DFT results

According to SOGGA, ordered Hf0.25Zr0.5Ti0.25N (C2/m) has a density of states within about 0.2 eV of the Fermi level of 0.365 states/eV per atom.
According to hybrid DFT (HSE06), Ga2Sn2Y3 (C2/m) has a computed band gap of 0.00 eV.
According to r²SCAN+SOC, the (11-20) surface of Cd3ZnS3Te (P3m1) (6.2 Å film) (remark: doubtful: it includes the strain energy of another functional's geometry) has a surface energy of 0.29 J/m².
At the HISS level, the (001) face of Ag4Se5Sn (I4/m) (10.9 Å film) shows a work function of 5.36 eV.
According to hybrid DFT (HSE06), the (100) face of ordered LaSe0.8S0.2 (I4/mmm) (6.3 Å film) has a computed band gap of 0.00 eV.
According to OFR2, a substitutional Sn impurity at the Ga site (Sn_Ga) in Ga4Ir4Sr3 (I-42m) (1 in 12) (remark: doubtful: it includes the strain energy of another functional's geometry) has a substitution energy of 0.24 eV.
According to DFT (r2SCAN), a neutral Sc vacancy (V_Sc) in CuPdSc2 (Fm-3m) (32-atom cell) has a density of states within about 0.4 eV of the Fermi level of 0.666 states/eV per atom.
According to SevenNet-l3i5+D3(BJ) (machine-learned potential), AlAs4GaMgSn (I-4) has a transverse speed of sound in a polycrystal of 2.045 km/s and an elastic Debye temperature of 233.8 K.
At the HISS level, the (110) surface of BaSr3Zn2 (P4mm) (11.1 Å film) (remark: doubtful: it includes the strain energy of another functional's geometry) shows a surface energy of 0.42 J/m².
At the HSE12s level, the (110) face of ordered Mg0.5Cd0.5Te (Pmc21) (15.8 Å film) shows an ionization energy of 6.10 eV.
According to HSE06+D3(BJ), AtBr3 (Cmc21) (remark: doubtful: it relaxed to a cell whose proportions differ from the given one's by over 8%) has a volume of 34.9 Å³ per atom.
At the hybrid DFT (HSE06) level, a neutral Sr-on-Sc antisite in Sr2ScZrO6 (P21/c) (40-atom cell) shows a density of states within about 0.4 eV of the Fermi level of 0.577 states/eV per atom.
According to DFT (r2SCAN), Au6MgZr (C2/m) has a density of states within about 0.4 eV of the Fermi level of 0.347 states/eV per atom.
At the DFT (r2SCAN) level, a neutral Cu-on-In antisite in CuInSiSe4 (I-4) (35-atom cell) shows a mean outward shift of the defect site's first shell of neighbours of -0.203 Å and a largest shift of a host atom of 0.227 Å.
At the DFT (r2SCAN) level, MgNd2Ni2 (P4/mbm) shows a volume of 21.4 Å³ per atom.
According to DFT (r2SCAN), a neutral Ca vacancy in CaRh2B2 (Fddd) (30-atom cell, from the pure elements) has a formation energy of 3.51 eV.
According to DFT (r2SCAN), the (10-10) face of AuBaMg (P-62m) (14.0 Å film) has a mean distance to the nearest neighbour of 3.035 Å, a distance between the film's outermost nuclei of 13.35 Å and a shortest distance between two atoms of 2.801 Å.
At the GAM level, the (11-20) face of beta-CNb2 (P-31m) (5.4 Å film) (remark: doubtful: it includes the strain energy of another functional's geometry) shows a surface energy of 3.27 J/m².
At the DFT (r2SCAN) level, a neutral Ta-on-Nb antisite (Ta_Nb) in ordered Ta0.5Nb0.5C (R-3m) (32-atom cell) shows a density of states within about 0.4 eV of the Fermi level of 0.326 states/eV per atom.
According to PET-OMAD-S (machine-learned potential), Cu2MgY2 (P4/mbm) has a formation energy of -0.24 eV per atom.
According to DFT (r2SCAN), a neutral La vacancy (V_La) (next to 4 Cu and 3 Ir) in CuIr3La4 (Pmm2) (32-atom cell) has a density of states within about 0.4 eV of the Fermi level of 0.485 states/eV per atom.
At the r²SCAN+SOC level, the (110) face of In2IrRh (Fm-3m) (4.5 Å film) shows a computed band gap of 0.00 eV.
According to DFT (PBEsol), a neutral Co vacancy in Sc2Co6B (Fm-3m) (36-atom cell, from the pure elements) has a formation energy of 1.29 eV.
According to hybrid DFT (HSE06), a (110)-oriented slab of ordered W0.5Mo0.5Ge2 (about 9 Å thick, with Ti for the outermost Mo) has a computed band gap of 0.00 eV.